Calculated properties

crystal	symmetry	case	functional	remark	result	measured
Cs5AgP2	P63/mmc	neutral Ag vacancy, Ag-rich	DFT-r2SCAN	-	defect formation energy 1.48 eV	-
In23CmAs8Se24	No. 8	-	DFT-HSE06	-	computed energy band gap 0.95 eV	-
Ta4Tc	No. 87	-	DFT-r2SCAN	-	average volume per atom 17.2 A^3/atom	-
zinc fluoride	No. 225	-	DFT-r2SCAN	-	computed energy band gap 4.30 eV	ZnF2 (P42/mnm): band gap = 7.0 eV
Co2ZnGa4Ge	P-1	(101) surface, no spin	r2SCAN+rVV10	-	surface energy 1.28 J/m²	-
Ta2FeIrGeSb(010) surface	No. 31	nonmagnetic calculation	r2SCAN+rVV10	-	surface energy 2.47 J/m²	-
ZnGa4SnSi3O15	P21/m	carriers: electrons	HSE06 with spin-orbit coupling where it matters, over all directions	-	electron effective mass 0.46 m0	-
BiAl(AsO3)(BO3)	No. 4	(001) facet	DFT-r2SCAN	-	ionisation energy 5.89 eV	-
ZnTiSiO5	Cc	-	DD-r2SCANH with spin-orbit coupling	-	computed energy band gap 5.08 eV	-
Ca2CuCl5	P-1	-	r2SCAN+rVV10	-	average volume per atom 25.0 A^3/atom	-
TmCuO2	No. 194	-	DFT-HSE06	4f levels left out	computed Eg (direct) 4.10 eV; computed band gap with SOC 3.97 eV	-
Mg2Sc3Hf3N8	C2/m	-	DFT-r2SCAN	-	ΔHf -1.92 eV atom⁻¹	-
Zn24Se6S17	Pm	-	DFT-r2SCAN	-	ρ 4.50 g/cc; energy relative to competing phases 40 meV/atom; atomization energy per atom 3.03 eV atom⁻¹	-
La3Fe2Sb6	No. 13	-	DFT-r2SCAN	-	ρ 6.92 g/cc; atomization energy per atom 4.11 eV atom⁻¹; N(EF) 0.284 per eV per atom	-
angelellite (Fe4O3(AsO4)2)	P-1	-	DFT-r2SCAN	-	ΔHf -1.53 eV atom⁻¹	-
V3GaSi5	No. 152	-	DFT-r2SCAN	-	incompressibility 179 GPa	-